[r²SCAN with HSE06 band edges] MgGeN2 in I-42d, Ni on Mg's site: double donor level (2+/+) above Ev = 0.06 eV
[hybrid DFT (HSE06)] tetragonal Ga₃Ru in P4₂/mnm, H interstitial defect: transition level (+/-) above Ev = 0.66 eV, transition level (+/-) below Ec = 0.14 eV